{"formula": "Al₄PSb₃", "sg": "P-43m", "xc": "HSE06 hybrid DFT", "remark": "doubtful: it includes the strain energy of another functional's geometry", "formation energy referenced to the F-43m phases of AlP and AlSb [meV atom⁻¹]": 50.73}